First-principles data

reaction CHC* → CH* + C* on Ru(0001) precovered with 3.9 CN per nm², 1.02 nm² cell by harmonic transition-state theory on rev-vdW-DF2 (remark: this method missed its lab check on clean surfaces' barriers) -> log10 of the forward rate constant in s⁻¹ (200 °C) 1.9, log10 of the forward rate constant in s⁻¹ (300 °C) 3.8, log10 of the forward rate constant in s⁻¹ (400 °C) 5.2, log10 of the backward rate constant in s⁻¹ (300 °C, per site at unit coverages) 3.0